Computed values

| formula | case | theory | remark | change in vacuum level on surface modification, aligned to the potential in the slab interior [eV] |
|---|---|---|---|---|
| TiO₂-terminated (001) face of tetragonal SrTiO₃, bare to begin with, after each of 9.9 O per nm² is replaced by 2 F | simulation cell with a 1.21 nm² cross-section parallel to the surface | r2SCAN+rVV10 | a rebuilt layer, which a real surface needn't reach; the slab may be too thin | 0.80 |
| initially clean GaAs(110) after adsorption of 3.0 Br atoms per nm² | simulation cell with a 1.35 nm² cross-section parallel to the surface | RPBE//r2SCAN+rVV10 | a rebuilt layer, which a real surface needn't reach; r2SCAN+rVV10 missed its lab check on level shifts | 0.76 |